First-principles data

RPBE run on U in Cmcm finished: ΔE_N (RPBE) = -1.77 eV
RPBE run on Heusler Ni₂TaGa, (110) face finished: ΔE_N (RPBE) = -1.91 eV